When orthorhombic Y3BiTe2 (space group Immm, orthorhombic) is calculated with the Boltzmann equation for a metal (r2SCAN, scaled by Ziman's formula, with PBEsol's spin-orbit correction), the phonon-limited resistivity at 77 K by Ziman's formula in r2SCAN, with any correction for spin-orbit coupling is 7.41 μΩ cm. We ran r2SCAN on cubic Si7C8P (space group F-43m, cubic) and found that its volume is 10.2 Å³ per atom. We ran r2SCAN on tetragonal MoTc2Si (space group P4/mmm, tetragonal) (spin-orbit: if heavy) and found that its logarithmic mean energy of the phonons that couple in r2SCAN, with any correction for spin-orbit coupling is 18.1 meV, its London penetration depth without defects in r2SCAN, with any correction for spin-orbit coupling is 47 nm, its coherence length without defects in r2SCAN, with any correction for spin-orbit coupling is 51 nm, its spread of the superconducting gap over the Fermi surface in r2SCAN, with any correction for spin-orbit coupling is 40 % and its product of λ and the phonons' mean square energy in r2SCAN, with any correction for spin-orbit coupling is 344 meV². We ran r2SCAN on monoclinic TlInGaI3 (space group P21/m, monoclinic) and found that its electronic permittivity by r2SCAN is 7.83. We ran r2SCAN on the hexagonal BaRh3Ge2(10-11) surface (space group P6/mmm, hexagonal) and found that its surface energy is 1.29 J/m². When orthorhombic Sr2AuSi3 (space group Pmma, orthorhombic) is calculated with r2SCAN, the density is 5.36 g/cm³, the energy above competing phases is 13 meV/atom, the cohesive energy is 4.18 eV/atom and the states at Fermi level is 0.21 per eV per atom. We ran r2SCAN on orthorhombic Si16BC14N (space group Pmm2, orthorhombic) (temperature: 300, grain: 20) and found that its lattice thermal conductivity in its best direction at 300 K by the Boltzmann equation in r2SCAN is 277.21 W/(m K), its mean lattice thermal conductivity with one isotope of each element at 300 K by the Boltzmann equation in r2SCAN is 290.19 W/(m K), its free path beyond which half of the heat is carried at 300 K by the Boltzmann equation in r2SCAN is 586.4 nm, its lattice thermal conductivity along a at 300 K by the Boltzmann equation in r2SCAN is 277.21 W/(m K), its lattice thermal conductivity along b at 300 K by the Boltzmann equation in r2SCAN is 240.61 W/(m K) and its lattice thermal conductivity along c at 300 K by the Boltzmann equation in r2SCAN is 275.74 W/(m K). We ran r2SCAN+rVV10 on rhombohedral Au4Sn (space group R-3m, rhombohedral) (remark: with spin-orbit coupling) and found that its energy above competing phases is 117 meV/atom. When orthorhombic KMgP7 (space group P212121, orthorhombic) is calculated with r2SCAN, the net moment is 0.00 μB per atom. When tetragonal ZrIn2 (space group I41/amd, tetragonal) is calculated with isotropic Eliashberg theory in r2SCAN, the superconducting temperature by isotropic Eliashberg theory is 0.0 K. We ran r2SCAN+U on monoclinic FePd9O10 (space group P2/m, monoclinic) and found that its bulk modulus is 175 GPa. We ran G0W0 with the Wannier-Mott model (from r2SCAN) on MgZnAl2Sb2Te2 (space group P21) (remark: with the binding by the Wannier-Mott model) and found that its calculated optical gap by G0W0 and the Bethe-Salpeter equation is 2.56 eV and its energy of the lowest direct exciton by G0W0 and the Bethe-Salpeter equation is 2.56 eV. When wurtz-stannite Ag2CdGeS4 (temperature: 900, bands: hse06, carriers: holes, doping: 19) is calculated with AMSET without the carriers' screening of phonons (r2SCAN's bands fitted to HSE06's, with spin-orbit coupling), the mobility of holes at 900 K by AMSET is 3 cm²/(V s), the mobility of holes at 900 K by AMSET along the second-best axis is 2 cm²/(V s), the share of polar phonons in the pure crystal's scattering of holes at 900 K is 90 %, the rate at which polar phonons scatter holes in the pure crystal at 900 K is 384.5 per ps, the mobility with 10¹⁹ holes per cm³ at 900 K by AMSET is 3 cm²/(V s) and the conductivity with 10¹⁹ holes per cm³ at 900 K by AMSET is 4 S/cm. We ran r2SCAN+rVV10 on rhombohedral Ba3CaCe3ThAs8 (space group R-3m, rhombohedral) and found that its bulk modulus is 60 GPa. When monoclinic WO3 (space group P21/c) is calculated with r2SCAN+U, the density is 7.21 g/cm³ and the energy above competing phases is -57 meV/atom. Experimentally, WO3 (P21/c) has a density of 7.16 g/cm³. We ran strained cells' levels (r2SCAN, without spin-orbit coupling) on tetragonal CsGa5Te8 (space group I-4m2, tetragonal) (temperature: 600, bands: hse06, carriers: holes, doping: 19) and found that its holes' deformation potential is 1.2 eV.